formula, symmetry, method, heat of formation [eV/atom]
GaCuNb4C2, "P-6m2, No. 187", SevenNet-0 (machine-learned potential), -0.4
Hf3Se2, "I4/mmm, No. 139", RPA@r2SCAN, -1.0